First-principles data

NaYO2 (C2/c) by DFT (r2SCAN) -> net magnetic moment 0.00 μB per atom
SrLaGa3 (Cmcm) by DFT (r2SCAN) -> net magnetic moment 0.00 μB per atom
Ca2MnO4 (I41/acd) by DFT (r2SCAN) -> net magnetic moment 0.00 μB per atom
B1 calcium polonide by r2SCAN+rVV10 -> net magnetic moment 0.00 μB per atom
Sr8Sc4Ga4O19 (Cm) by DFT (r2SCAN) -> net magnetic moment 0.00 μB per atom
Sr5HgSi2 (I4/mcm) by DFT (r2SCAN) -> net magnetic moment 0.00 μB per atom
ordered CdTe0.25Se0.75 (I-42m) by r2SCAN+rVV10 -> net magnetic moment 0.00 μB per atom
ordered Sc0.25Al0.75N (Cm) by DFT (r2SCAN) -> net magnetic moment 0.00 μB per atom
Zn2HfO4 (P4122) by r2SCAN0 -> net magnetic moment 0.00 μB per atom
cubic perovskite potassium vanadium trifluoride by DFT (r2SCAN) -> net magnetic moment 0.00 μB per atom
Fe5Ni2 (I4/mmm) by DFT (r2SCAN) -> net magnetic moment 2.18 μB per atom
BaBiSb (P21/m) by DFT (r2SCAN) -> net magnetic moment 0.00 μB per atom
Zr3Be2B4 (P-62m) by DFT (r2SCAN) -> net magnetic moment 0.00 μB per atom
calcium-intercalated graphite (CaC6) by DFT (r2SCAN) -> net magnetic moment 0.00 μB per atom
CaZn2 (P63/mmc) by DFT (r2SCAN) -> net magnetic moment 0.00 μB per atom
Y4O4S3 (Cm) by hybrid DFT (HSE06) -> net magnetic moment 0.00 μB per atom
RbMo3Cl7 (C2/c) by r2SCAN+U+rVV10 -> net magnetic moment 0.00 μB per atom
SrV4O10 (P-1) by r2SCAN+U (remark: the magnetic order is undecided) -> net magnetic moment 0.13 μB per atom
VMnCo4Si2 (R-3m) by DFT (r2SCAN) -> net magnetic moment 1.00 μB per atom
ordered In0.5Al0.5BO3 (R-3) by HSEsol -> net magnetic moment 0.00 μB per atom
Ag2ZrAl (Fm-3m) by DFT (r2SCAN) -> net magnetic moment 0.00 μB per atom
KCuS (Pnma) by DFT (r2SCAN) -> net magnetic moment 0.00 μB per atom
Sc2BiSb (R-3m) by DFT (r2SCAN) -> net magnetic moment 0.00 μB per atom
NbMoO4 (Cmmm) by DFT (r2SCAN) -> net magnetic moment 0.00 μB per atom
Mg6NiO8 (Fm-3m) by r2SCAN+U -> net magnetic moment 0.00 μB per atom
ordered Ta0.5Nb0.5O2 (P21) by DFT (r2SCAN) -> net magnetic moment 0.00 μB per atom
Al5Si (Cmmm) by DFT (r2SCAN) -> net magnetic moment 0.00 μB per atom
HfMoP (P4/nmm) by DFT (r2SCAN) -> net magnetic moment 0.00 μB per atom
P4ON6 (Pnnm) by DFT (r2SCAN) -> net magnetic moment 0.00 μB per atom
La6Ni6P17 (I-43m) by DFT (r2SCAN) -> net magnetic moment 0.00 μB per atom
adamite (Zn2(AsO4)(OH)) by r2SCANh -> net magnetic moment 0.00 μB per atom
Mg8Ag (Cmcm) by DFT (r2SCAN) -> net magnetic moment 0.00 μB per atom